First-principles data

Compound & Space group & Method & n(Pt 5d) per atom summed over filled states & Pt 5d-band center vs. E$_F$ (occupied states) [eV] & n(Zn 3d) per atom summed over filled states & Zn 3d-band center vs. E$_F$ (occupied states) [eV] & n(Si 3p) per atom summed over filled states & Si 3p-band center vs. E$_F$ (occupied states) [eV] \\
\hline
Sr2Pt4ZnSi3 & P-4m2 & r²SCAN & 9.1 & -3.92 & 10 & -7.57 & 3.1 & -3.78 \\